With GGA-PBEsol, we obtain for the Mg-Ag-Cu compound MgAgCu2 (I-4m2) (remark: without LO-TO splitting) a highest Γ-point phonon frequency of 287 cm^-1. With PET-MAD-S 1.6 (machine-learned potential), we obtain for Ra2MgF6 (radium magnesium fluoride) (I4/mmm) (remark: without LO-TO splitting) a highest Γ-point phonon frequency of 499 cm^-1.